First-principles data

orthorhombic Ba$_5$SeS$_3$Te (Imm2, No. 44) by MACE-MPA-0 (machine-learned potential) => atomic volume 36.5 A^3/atom
PtPd3Ge2Si2 (P4mm) by DFT-r2SCAN => atomic volume 15.0 A^3/atom
trigonal Pd$_{12}$TiZr$_3$ (P$\bar{3}$m1, No. 164) by HISS => atomic volume 15.6 A^3/atom
tetragonal InAgAu (P4/nmm, No. 129) by DFT-r2SCAN => atomic volume 19.3 A^3/atom
orthorhombic ZnRu$_2$Nb (Immm, No. 71) by r²SCAN+SOC => atomic volume 14.5 A^3/atom
1T-niobium disulfide by GFN1-xTB (tight binding) => atomic volume 15.3 A^3/atom
monoclinic Sb$_2$Te$_2$O$_7$ (C2/m, No. 12) by MACE-MPA-0+D3(BJ) (machine-learned potential) => atomic volume 15.5 A^3/atom
tetragonal SnZnCs$_2$Te$_4$ (I$\bar{4}$2m, No. 121) by DFT-PBEsol => atomic volume 36.7 A^3/atom
Pd4Cu (I4/mmm) by MEAM (force field) => atomic volume 13.9 A^3/atom
monoclinic AlCdCuTe$_3$ (Cm, No. 8) by DFT-HSE06 => atomic volume 30.0 A^3/atom
Mn3Fe5 (R-3m) by DFT-PBEsol (remark: not the ground state; doubtful) => atomic volume 10.1 A^3/atom
tetragonal AlTiN (I$\bar{4}$m2, No. 119) by DFT-r2SCAN => atomic volume 11.8 A^3/atom
rhombohedral GaAl$_5$AsP$_5$ (R3, No. 146) by GFN1-xTB (tight binding) => atomic volume 21.6 A^3/atom
Ba2Mg2BiAsH2 (P21/m) by DFT-r2SCAN => atomic volume 24.9 A^3/atom
orthorhombic Ag$_2$FeLa$_5$ (Pbam, No. 55) by PET-OMat-S (machine-learned potential) => atomic volume 30.2 A^3/atom
rhombohedral hafnium disulfide (HfS$_2$) (R$\bar{3}$m, No. 166) by HSE06+D3 => atomic volume 23.2 A^3/atom
orthorhombic AlCoRuZr (Imm2, No. 44) by DFT-HSE06 => atomic volume 14.4 A^3/atom
V4CuAgGa2 (Pm) by vdW-DF2 => atomic volume 15.5 A^3/atom
orthorhombic CoNbGe (Pnma, No. 62) by r²SCAN+rVV10+SOC => atomic volume 13.8 A^3/atom
rhombohedral Al$_3$Ra$_2$BaSi$_3$H$_3$ (R3, No. 146) by DFT-r2SCAN => atomic volume 22.1 A^3/atom
Zr5NbFe3Zn3 (Cmm2) by SevenNet-0 (machine-learned potential) => atomic volume 16.9 A^3/atom
monoclinic La$_6$SbBi$_2$As$_3$ (C2, No. 5) by DFT-PBEsol => atomic volume 31.5 A^3/atom
hexagonal Co$_3$Mn (P$\bar{6}$m2, No. 187) by DFT-r2SCAN (remark: doubtful) => atomic volume 11.5 A^3/atom
TaTi3Mo5 (Cm) by DFT-r2SCAN => atomic volume 16.1 A^3/atom
LaAl2SnSi (Cmcm) by DFT-PBEsol => atomic volume 21.6 A^3/atom
orthorhombic Al$_8$Pt$_2$RhIr$_5$ (Fmmm, No. 69) by DFT-r2SCAN => atomic volume 13.7 A^3/atom
full-Heusler AuBa$_2$Sb by SevenNet-0 (machine-learned potential) => atomic volume 36.2 A^3/atom
Li3Tl2Br5 (C2/m) by DFT-r2SCAN => atomic volume 27.8 A^3/atom
Ti2Co2Pd (P4/mbm) by r²SCAN+rVV10 => atomic volume 13.1 A^3/atom
monoclinic Mo$_2$V$_5$ (C2/m, No. 12) by PET-OMat-S (machine-learned potential) => atomic volume 14.1 A^3/atom
orthorhombic Si$_3$GeC$_2$ (Cmc2$_1$, No. 36) by PET-MAD-S 1.6 (machine-learned potential) => atomic volume 13.2 A^3/atom
tetragonal Ni$_4$Pt$_2$Co$_2$SiGe$_3$ (I4mm, No. 107) by PET-OMat-S (machine-learned potential) => atomic volume 12.9 A^3/atom